Computed values

HSE06 hybrid DFT predicts that a neutral Sn vacancy (VSn) (10-fold site) in Sn2YMg in I-42m (32-atom cell, from the pure elements) (remark: doubtful: it includes the strain energy of another functional's geometry) has an E_f of 2.26 eV. optB86b-vdW gives a neutral N vacancy (next to 2 Al and 2 Ga) in ScGaAlN3 in Cmc21 (24-atom cell, from the pure elements) (remark: doubtful: it includes the strain energy of another functional's geometry) an E_f of 4.36 eV.